Ge at the Cu(111)/3C-SiC(111) coincidence interface with Si-terminated SiC, 1 solute per 0.72 nm², 13:9 surface unit cell match, twist angle 13.9°, SiC strain -1.4% and -1.4% by RPBE (remark: the same calculation in r2SCAN missed its lab check; an idealized interface, with no sites tried inside the SiC; the conductor would break within itself first; includes a transfer of charge that parted faces wouldn't have) → Δ(2γ_int) per solute atom in the Rice-Wang model, solute on the SiC fracture surface (negative = embrittling) -1.15 eV
Ar at the Σ3 (110) twist grain boundary in bcc Mo, one solute atom per 0.84 nm² by PBEsol (remark: only its sign in r2SCAN was checked against measurements) → Rice-Wang strengthening energy per solute atom (positive = strengthening, negative = embrittling), solute in its most stable site on either fracture surface -7.38 eV
Ru on the Co sublattice at the coincidence-site interface of B20 CoSi(001) and O-terminated α-quartz SiO2(0001), 1 solute per 1.54 nm², 8:7 surface unit cell match, twist angle 0°, SiO2 strain 2.9% and 1.8% by RPBE (remark: the same calculation in r2SCAN missed its lab check; an idealized interface, with no sites tried inside the SiO2; the partner has distorted; the host has moments that may be an artifact; the interface was relaxed in a higher electronic state; the conductor would break within itself first; the fracture surfaces are metastable; the bare oxygen-rich face may have a lower form) → Δ(2γ_int) per solute atom in the Rice-Wang model, solute on the CoSi fracture surface (negative = embrittling) -0.18 eV
W-for-Mo substitution at the (114)[1-10] symmetric tilt grain boundary in MoSi2 with the C11b structure, solute coverage of one atom per 0.81 nm² by RPBE (remark: not checked against measurements; the fracture surfaces are metastable) → change in ideal work of separation per segregant atom, Rice-Wang thermodynamic model, segregant remaining at its as-fractured site (negative if embrittling) 0.28 eV
Al-doped Rh(111)/bilayer graphene coincidence interface, interfacial area of 0.81 nm² per solute, 13:16 surface-cell matching, rotated 13.9°, strains of -1.6% and -1.6% applied to the graphene by RPBE+D4 (remark: the same calculation in r2SCAN missed its lab check; an idealized interface, with no sites tried inside the graphene; its dispersion energy is unsure; its electronic state is unsure) → Δ(2γ_int) per solute atom in the Rice-Wang model, solute on the Rh fracture surface (negative = embrittling) -0.09 eV
H at the Σ27 (115)[1-10] symmetric tilt grain boundary in fcc Cu, one solute atom per 1.00 nm² by r²SCAN (remark: only its sign was checked against measurements) → Rice-Wang strengthening energy per solute atom (positive = strengthening, negative = embrittling), solute in its most stable site on either fracture surface -0.65 eV, ΔW_sep (solute at its lowest-energy fracture-surface site) -0.10 J m-2
B interstitial at the coincidence-site interface between θ-CuAl2(001) (Al-terminated) and WC-type TaN(0001) (Ta-terminated), 1 solute per 1.08 nm², 3:15 surface unit cell match, twist angle 15°, TaN strain 0.1% and -3.7% by r²SCAN (remark: this method missed its lab check; an idealized interface, with no sites tried inside the TaN; the fracture surfaces are metastable; may depend strongly on the coverage; the host has moments that may be an artifact; the conductor would break within itself first) → Δ(2γ_int) per solute atom in the Rice-Wang model, solute on the TaN fracture surface (negative = embrittling) -0.34 eV, W_sep(segregated) − W_sep(clean) per unit area, solute on the TaN fracture surface -0.05 J m-2
S replacing Ir at the metastable variant of the coincidence interface between IrAl(110) and α-quartz SiO2(0001) with O termination, 1 solute per 1.27 nm², 10:6 surface unit cell match, twist angle 0°, SiO2 strain 1.4% and -0.6% by PBEsol (remark: the same calculation in r2SCAN missed its lab check; an idealized interface, with no sites tried inside the SiO2; the partner has distorted; the clean interface may be only metastable; the fracture surfaces are metastable; the conductor would break within itself first; the bare oxygen-rich face may have a lower form) → Δ(2γ_int) per solute atom in the Rice-Wang model, solute on the IrAl fracture surface (negative = embrittling) -1.82 eV